DFT results

Formula & Symmetry & System & Functional & Remark & Surface energy [J/m²] \\
\hline
(11$\bar{1}$)-oriented GaCa$_{2}$GeN surface & P2$_{1}$/m, No. 11 & - & r2SCAN & - & 0.8 \\
beta-Li3TaO4 & C2/c & (10-1) surface & r2SCAN & - & 0.9 \\
(12$\bar{3}$2)-oriented MoW$_{7}$ surface & R$\bar{3}$m, No. 166 & - & r2SCAN & - & 3.6 \\
(001)-oriented MgAg$_{2}$GeS$_{4}$ surface & P$\bar{4}$2m, No. 111 & - & r2SCAN & - & 0.3 \\
(110)-oriented V$_{2}$BaO$_{6}$ surface & C222, No. 21 & - & r2SCAN & perhaps lowered by a distortion & 0.6 \\
Sc4H7 & P-43m & (221) surface & r2SCAN & - & 1.2 \\
(031)-oriented PdY$_{3}$ surface & Pnma, No. 62 & - & r2SCAN & - & 1.1 \\
(103)-oriented chalcopyrite CdSiAs$_{2}$ surface & - & - & r2SCAN+rVV10 & - & 0.9 \\
Mn9Fe4Ga11 & Cmmm & (100) surface & r2SCAN & perhaps lowered by a distortion & 1.4 \\
AuIn2 & Fm-3m & (111) surface & r2SCAN & - & 0.7 \\
AgCd2AlSe4 & I-42m & (101) surface & r2SCAN & - & 0.4 \\
LaPd2GeSb & P4/nmm & (102) surface & r2SCAN & - & 1.0 \\
(100)-oriented LaPS surface & Pnma, No. 62 & - & r2SCAN & - & 0.7 \\
SiBCNH3Cl5 & P21/m & (001) surface & r2SCAN & - & 0.0 \\
(100)-oriented skutterudite-type NiP$_{3}$ surface & - & spin-unpolarized & r2SCAN & - & 0.9 \\
(13$\bar{1}$)-oriented CaGeN surface & C2/m, No. 12 & - & r2SCAN & - & 0.5 \\